Calculations on COOH adsorbed on Ru(0001) precovered with 2.5 acac per nm² (1.59 nm² cell, acac: acetylacetonate) with rev-vdW-DF2 yield a net Bader charge on the adsorbate of -0.44 e, a work function change on adsorption of -0.18 eV and a highest harmonic wavenumber of the adsorbate of 3133 cm-1.
Calculations on WOF4 adsorbed on Si-terminated tetragonal WSi2(112) precovered with 4.8 CH3 per nm² (1.24 nm² cell) with rev-vdW-DF2 yield a net Bader charge on the adsorbate of -0.27 e, a work function change on adsorption of 0.83 eV and a highest harmonic wavenumber of the adsorbate of 1022 cm-1.